Computed values

## periclase (magnesium oxide), aluminum–boron defect pair (Al_Mg–B_Mg), Cs-symmetric defect, net charge +2
PBEsol at r2SCAN's lattice results
mean B–O distance over 3 neighbors of the defect B atom in a 78-site cell with one k-point: 1.413 angstrom
mean Al–O distance over 4 neighbors of the defect Al atom in a 78-site cell with one k-point: 1.952 angstrom

## wurtzite BeO (space group P63mc), B on Be's site next to a vacancy of O, charge +1, C3v symmetry
RPBE at r2SCAN's lattice results
mean separation of the defect's boron atom from 3 neighbouring oxygen atoms: 1.531 angstrom